First-principles data

When the potassium mercury bromide K2HgBr4 (space group No. 227) is calculated with r2SCAN+rVV10, the bulk modulus K is 19 GPa.

When elpasolite K2NaYF6 is calculated with PBE, the bulk modulus K is 34 GPa.